First-principles data

| Crystal | Case | Functional | Effective coordination number of Hf | Mean bond length of Hf [Å] | Effective coordination number of N | Mean bond length of N [Å] | Effective coordination number of O | Mean bond length of O [Å] |
|---|---|---|---|---|---|---|---|---|
| monoclinic (P21/c) HfO2 with N on 3.12% of the anion sites and compensating vacancies on 1.56% of the O sites | clamped to the polar phase's (001) plane at -2% biaxial strain, in its own lowest orientation, Hf32O61N2 cell | r²SCAN+rVV10 | 6.6 | 2.107 | 3.8 | 2.111 | 3.4 | 2.106 |